harmonic transition-state theory on rev-vdW-DF2 predicts that decomposition of adsorbed CH₂NH to adsorbed CH₂ and adsorbed NH on the Ru(0001) surface (remark: this method missed its lab check on barriers) has a log10 of the rate constant of the forward reaction in s⁻¹ at 200 °C of 3.0, a log10 of the rate constant of the forward reaction in s⁻¹ at 300 °C of 4.9, a log10 of the rate constant of the forward reaction in s⁻¹ at 400 °C of 6.2, a log10 of the site-normalized backward rate constant in s⁻¹ at unit coverages, 300 °C of -3.9 and a log₁₀ of the surface reaction probability per collision from the gas phase at 300 °C of 0.0.